DFT results

r2SCAN on r2SCAN+rVV10 geometries predicts that an O atom (in CHO2; bonded to C, and to Rh of the surface) of reacted HCOOH (split into CHO2 (on Rh) and H (on Rh)) on clean (111) surface of rhodium (coverage 1.01 per nm²) (remark: other products may be lower) has an O Bader charge (ground state) of -1.11 e, a Bader charge on O in the core-hole state, including the charge of the hole of -0.73 e and a ΔN_Bader of the adsorbate (core-hole state minus ground state, overestimates charge transfer) of 0.71.

transition-state theory on RPBE with r2SCAN+rVV10's prefactor gives a single Cu adatom on two layers of pseudomorphic W on Ta(110) (remark: not checked against measurements; the added element's arrangement is assumed) an adatom hop rate per path along the easy diffusion direction at 25 °C of 7.1e+06 s⁻¹, an adatom hop rate per path along the easy diffusion direction at 100 °C of 7.1e+07 s⁻¹, an adatom hop rate per path along the easy diffusion direction at 250 °C of 9.8e+08 s⁻¹ and an adatom hop rate per path along the easy diffusion direction at 400 °C of 4.2e+09 s⁻¹.

r2SCAN-D4//ωB97X-D3(BJ) predicts that the gas-phase dissociative electron attachment e⁻ + RuCl2Br2 → RuClBr2 + Cl⁻ (remark: not checked against measurements) has a 0 K thermochemical limit for the reaction of -0.91 eV.

r2SCAN + Landauer transport predicts that interstitial H at the Σ9 (221)[1-10] symmetric tilt grain boundary in CsCl-type RuAl (3.75 solute atoms per nm²) (remark: this method missed its lab check on pure metals' clean boundaries; may not be converged) has a solute-induced increase in specific grain boundary resistance of 0.121 fΩ m², an area-normalized resistance of 0.971 fΩ m², a mean probability of electron backscattering at the interface of 57.3 % and a Landauer–Büttiker conductance per unit area of 0.5894 ×10¹⁵ S/m².

ωB97M-V//ωB97X-D3(BJ) predicts that the gas-phase dissociation PCl2(OSiMe3) → PCl(OSiMe3) + Cl (remark: not checked against measurements) has a bond dissociation energy D_0 of 3.58 eV.

RPBE//rev-vdW-DF2 gives MoO₂NBr on Mo/N-terminated β-Mo₂N(001) (remark: the same calculation in rev-vdW-DF2 missed its lab check) a formation energy w.r.t. Mo(s) + HBr(g) + NH₃(g) + H₂O(g) + H₂(g) of -2.44 eV.

HSE06 (partly with r2SCAN force constants) + T-matrix and Boltzmann transport predicts that substitutional Ta on the In site (TaIn) in In1 P1 (neutral, 2 unpaired electrons, 1e20 defects/cm³) (remark: the same calculation in r2SCAN missed its lab check; leaves out scattering by the defect's spin or reorientation; from a small supercell, whose images affect the defect strongly) has an average defect scattering rate of 0.5 THz phonons from the force-constant difference alone of 0.013 ns⁻¹, an average defect scattering rate of 1 THz phonons from the force-constant difference alone of 0.29 ns⁻¹, an average defect scattering rate of 1.5 THz phonons from the force-constant difference alone of 2.8 ns⁻¹, an average defect scattering rate of 2 THz phonons from the force-constant difference alone of 19 ns⁻¹ and an average defect scattering rate of 3 THz phonons from the force-constant difference alone of 18 ns⁻¹.

PBEsol ΔSCF on HSE06 geometries predicts that a Si atom (bonded to 1 O at 1.67 Å and 3 Si at 2.33 to 2.43 Å; 0.6 Å into the Si from the Si/SiO2 interface at the channel's lower face) in a stack of Si(001)/SiO₂/HfO₂ structure with lanthanum incorporated in the gate dielectric (remark: atoms' shifts narrowly missed their lab check; one small model of the interface; the frozen core made Si's shifts 12% too large in test molecules) has an E_B − ⟨E_B⟩ for Si 2p (average taken inside the Si layer) of 0.88 eV, an initial-state contribution to the Si 2p core-level shift relative to the mean line inside the Si of 0.57 eV and a Si 2p final-state shift vs. the mean BE inside the Si layer of 0.31 eV.

r2SCAN+rVV10 predicts that the reaction O-H* + Ta(NMe2)5 → O-Ta(NMe2)4* + HNMe2 (Ta(NMe2)5 = pentakis(dimethylamido)tantalum) on amorphous SiO₂ surface with an OH density of 4.1 nm⁻² (1.45 nm² cell) (remark: one patch of a glass that a learned potential made; the slab has a lower form) has a bond distance of the new Ta-O bond in the final state of 1.97 angstrom.

r²SCAN gives S_Sc substitutional defect at the coincidence-site interface of Al₃Sc(111) and N-terminated WC-structured TaN(0001) (one solute atom per 0.87 nm², matched at 1:4 surface cells, rotated by 0°, TaN strained by -1.6% and -1.6%) (remark: this method missed its lab check; an idealized interface, with no sites tried inside the TaN; the conductor would break within itself first; the fracture surfaces are metastable) a Rice-Wang change in work of separation per solute atom, solute on the Al₃Sc fracture surface (negative if embrittling) of -1.22 eV and a W_sep(segregated) − W_sep(clean) per unit area, solute on the Al₃Sc fracture surface of -0.23 J/m².

DLPNO-CCSD(T)/CBS//B3LYP-D4 plus ωB97M-V/SMD solvation predicts that the aqueous cleavage of the Si-N bond of SiF3-N(SiH3)2 (a cluster model of silicon nitride) by water (3 further explicit waters, in pure water, an alternative to the lowest path found, associative path) (remark: this method missed its lab check; ωB97M-V's Si-N barriers are far below those from measured etch rates) has a Δ‡G at 25 °C (greatest increase from the reactants or any preceding local minimum) of 45.9 kJ/mol.

LAK on r2SCAN geometries gives an O atom (bonded to 2 Ga and 1 Zn; 3.70 Å from the defect) at interstitial H (charge -1; as a hydroxyl; nearest metals Zn at 2.3 Å, Ga at 2.5 Å, Zn at 2.6 Å, In at 2.8 Å and Zn at 2.9 Å) in amorphous In-Ga-Zn oxide (In:Ga:Zn = 4:2:3) (remark: such values missed their lab check; a learned potential made the glass; it may ionize in a larger cell; metals trap two of the electrons, and in HSE06 such forms are almost never as stable as charge +1; includes a lasting rearrangement of the glass) a C_Q (e²qQ/h) of ¹⁷O of 4.70 MHz.

r2SCAN ΔSCF on HSE06 geometries predicts that an In atom (bonded to 4 O at 2.06 to 2.20 Å and 1 N at 2.20 Å; bonded to the added N; 3.1 Å into the amorphous In3GaZn2O8 from the interface) at N on O's site with added H (charge 0; 2.4 Å into the amorphous In3GaZn2O8 from the interface) in a stack of HfO₂ on In₃GaZn₂O₈ (both amorphous) (remark: atoms' shifts narrowly missed their lab check; one small model of the interface; a lower structure may be missing) has an In 3d binding energy shift relative to the average inside the defect-free amorphous In₃GaZn₂O₈ of -0.38 eV.

LAK ΔSCF on r2SCAN geometries gives an O atom (neighbours Zn at 2.02 Å (which has 3 O), Zn at 2.03 Å (4 O), In at 2.16 Å (6 O), In at 2.17 Å (6 O); 2.52 Å from the defect) at an O vacancy (charge 0; the missing O was bonded to 1 Ga and 2 Zn; nearest metals Ga at 1.5 Å, Zn at 1.5 Å, Zn at 2.2 Å, Ga at 3.2 Å and Ga at 3.6 Å) in a-InGaZnO₄ (remark: not checked against measurements; a learned potential made the glass) a ΔBE(O 1s) relative to the O mean in the defect-free film of -0.50 eV.

LDA gives silicon-doped wurtzite AlN (6.25% of the cation sites) with 2.08% compensating cation vacancies ((0001) film at +3% biaxial strain, one quasi-random Al44Si3N48 cell, single domain) (remark: the same calculation in r2SCAN+rVV10 missed its lab check) a piezoelectric charge constant d33,f of a clamped film, perpendicular to the film plane of 8.86 pm/V.

HSE06 ΔSCF on r2SCAN geometries gives an O atom (neighbours Zn at 1.88 Å (which has 3 O), Zn at 2.06 Å (4 O), Zn at 2.06 Å (4 O), In at 2.19 Å (6 O)) in amorphous In-Zn-O with In:Zn = 1:3 (defect-free, quenched sample 4) (remark: not checked against measurements; a learned potential made the glass) a ΔBE(O 1s) relative to the O mean in the defect-free film of 0.17 eV.

GGA-PBEsol gives amorphous Mo50Al50 (melt-quenched) (remark: a learned potential made the glass) a density (ρ) of 6.62 g/cm³.

B3LYP-D4/C-PCM with no outer waters gives [Hf(CH₄N₂O)(OH)₄(H₂O)] dissolved in water (octahedral, singlet, ligand bound by 1 carbonyl O; ligand, in any protonation state: urea) a bond length from Hf to the ligand's carbonyl O of 2.269 Å, a d_min(Hf–OH) of 2.030 angstrom, a longest Hf–OH bond length of 2.046 angstrom and a Hf–O(water) bond distance of 2.353 angstrom.

PBE0-D3(BJ)//ωB97X-D3(BJ) predicts that the gas-phase dissociative electron attachment e⁻ + ZrCl4(py) → ZrCl3(py)⁻ (rearranged) + Cl (py: pyridine) (remark: not checked against measurements) has a 0 K thermochemical limit for the reaction of 2.41 eV.

r²SCAN gives substitutional N on the O site (NO) in ordered Hf₀.₅Zr₀.₅O₂ (Pc, no. 7) (polar orthorhombic phase, Hf and Zr in alternate (001) planes, charge +1, on the O site with 2 Hf at 2.04 to 2.13 Å and 1 Zr at 2.17 Å, atom: O with 1 N at 1.54 Å, 1 Hf at 2.03 Å and 1 Zr at 2.15 Å, 1.5 Å from the defect) a net Bader charge on O in the ground state of -0.93 e and a shift in the QTAIM atomic charge of O from its value in the defect-free crystal of 0.39 e.

harmonic transition-state theory on optB88-vdW//rev-vdW-DF2 gives CCHC(C)O* dissociation to CCC(C)O* + H* at the (321) surface of molybdenum (remark: the same calculation in rev-vdW-DF2 missed its lab check on barriers) a decadic logarithm of the forward rate coefficient in s⁻¹ at 200 °C of 4.6, a decadic logarithm of the forward rate coefficient in s⁻¹ at 300 °C of 6.1, a decadic logarithm of the forward rate coefficient in s⁻¹ at 400 °C of 7.2 and a log10 of the backward rate constant in site⁻¹ s⁻¹ at 300 °C and unit coverages of 5.3.

rev-vdW-DF2 gives the reaction WO2(C2H4)Cl* → WO2Cl* + C2H4* on W(110) (remark: this method puts whole depositions too far uphill) a Δ_rE for separately adsorbed species of -0.32 eV.

HSE06 gives polar orthorhombic (Pca21) Hf₀.₅Zr₀.₅O₂ with Y on 18.8% of the cation sites and compensating vacancies on 4.69% of the O sites (stress-free, one quasi-random Hf13Zr13Y6O61 cell) (remark: not checked against measurements; the polar phase is strongly distorted; a more distorted form of the stress-free polar phase is lower) an a of 5.247 angstrom, a b of 5.126 angstrom and a unit-cell parameter c of 5.134 angstrom.

r2SCAN+rVV10 gives pseudomorphic Pt on bare WC(0001), ending in W (remark: this method missed its lab check on wetting) a ΔE_f (ML 1) per atom vs. unstrained bulk metal, negative for wetting of -1.08 eV, an energy cost per atom of growing monolayer 2 from strain-free bulk metal of -0.11 eV, an energy cost per atom of growing monolayer 3 from strain-free bulk metal of 0.32 eV, a change in surface energy on adding the first monolayer, relative to the bulk metal of -2.36 J/m² and a binding energy per atom of the first monolayer relative to free atoms (positive = bound) of 7.19 eV.

GGA-PBEsol predicts that Ge (Fd-3m, no. 227) (in compression along [110], other stresses relaxed) has a true stress in compression at 12% strain of 16.6 GPa, a true stress in compression at 13.5% strain of 17.4 GPa, a true stress in compression at 14% strain of 17.4 GPa, a true stress in compression at 14.5% strain of 17.2 GPa, a true stress in compression at 15% strain of 15.6 GPa and a true stress in compression at 16% strain of 12.0 GPa.

HSE06+rVV10 on r2SCAN+rVV10 geometries predicts that one titanium atom on an unsupported InSe monolayer with one selenium vacancy on the upper side (remark: not checked against measurements; from below, a trap on the path costs more to leave; leaving the opening costs more) has a top-to-bottom penetration barrier (E_b) from the as-landed adsorbed state of 0.64 eV and a through-sheet diffusion barrier from below, starting at the landing site of 0.30 eV.

HSE06 gives interstitial H near the interface of amorphous HfO2 on amorphous InGa3Zn2O8 (0.2 Å into the amorphous InGa3Zn2O8 from interface 1, bonded to 1 O at charge +1, bonded to 1 Hf + 1 Zn at charge -1) (remark: one site in one model; one charge is only metastable; this method missed its lab check) an E_t − E_v (+1/0), a-InGa₃Zn₂O₈ of 5.95 eV, a trap depth below the conduction band of amorphous InGa₃Zn₂O₈, +1/0 transition of -3.09 eV, an E_t − E_v (+1/0), a-HfO₂ of 5.39 eV, a trap depth below the conduction band of amorphous HfO₂, +1/0 transition of 0.16 eV, an E_t − E_v (+1/-1), a-InGa₃Zn₂O₈ of 4.07 eV and a trap depth below the conduction band of amorphous InGa₃Zn₂O₈, +1/-1 transition of -1.21 eV.

LDA gives tetragonal P42/nmc HfO₂ with Gd substituting 6.25% of the cation sites and charge-compensating vacancies on 1.56% of the O sites (clamped to the polar phase's (111) plane at +1% biaxial strain, in its own lowest orientation, one quasi-random Hf30Gd2O63 cell) (remark: not checked against measurements; the tetragonal cell is distorted, and is tetragonal only on average) a direction-averaged optical permittivity of 5.11.

r2SCAN+rVV10//rev-vdW-DF2 predicts that Sc(cyclo[C(CH2)CHCHCHCH])(MeCp) adsorbed on Sc/Si-terminated ScSi(010) (axes c < a < b) (remark: the same calculation in rev-vdW-DF2 missed its lab check) has a ΔE_f (vs. Sc(s), CH₄(g), H₂(g)) of 10.39 eV.

r2SCAN + dilute-defect thermodynamics predicts that AuAl (P21/m) (0.2 at.% excess Al, cell with β = 92°) (remark: this method missed its lab check on diffusion in compounds; a lower path may exist) has a Q_eff for Au vacancy-mediated diffusion, ∥ b, 300 °C (E_f + E_m) of 1.19 eV, an effective activation energy for diffusion along b via the Al antisite-vacancy pair at 300 °C (formation + migration) of 0.88 eV, an effective activation energy for diffusion along b via the Au antisite-vacancy pair at 300 °C (formation + migration) of 3.77 eV, a Q_eff for b-axis diffusion via divacancies at 300 °C, E_f + E_m of 1.78 eV and a sum of effective formation and migration energies for Al interstitial diffusion along b at 300 °C of 1.64 eV.

rev-vdW-DF2 predicts that a layer of CN adsorbed on the silicon-terminated (210) face of HfSi (indexed with b < c < a) (1.07 nm² cell) has an eΦ at an adsorbate coverage of 0.9 per nm² of 4.57 eV, an average QTAIM (Bader) charge per adsorbate at 0.9 nm⁻² of -1.53 e, an eΦ at an adsorbate coverage of 1.9 per nm² of 5.29 eV, an average QTAIM (Bader) charge per adsorbate at 1.9 nm⁻² of -0.96 e, an eΦ at an adsorbate coverage of 3.7 per nm² of 5.88 eV and an average QTAIM (Bader) charge per adsorbate at 3.7 nm⁻² of -0.92 e.

r2SCAN+rVV10 predicts that the reaction O-H* + PH2(tBu) → O-PH2* + isobutane (PH2(tBu) = (tert-butyl)phosphine) on amorphous Al₂O₃ surface with an OH density of 7.2 nm⁻² (1.11 nm² cell) (remark: one patch of a glass that a learned potential made; other bonds change too; the slab has a lower form) has a H–C separation at the saddle point for the bond that forms of 1.73 angstrom, a P–O separation at the saddle point for the bond that forms of 1.81 angstrom, a d_TS(O–H) of the bond cleaved in the reaction of 1.04 angstrom, a d_TS(P–C) of the bond cleaved in the reaction of 2.47 angstrom and a lower limit of the transition-state imaginary frequency of 527 cm⁻¹.